DFT results

In2Ga2SSe3 (space group Pm)
functional: HSE06+D3(BJ)
volume: 25 Å³/atom

ordered WGe₀.₅Si₁.₅ (space group P4/mmm, No. 123)
functional: HSE06 hybrid DFT
volume: 14 Å³/atom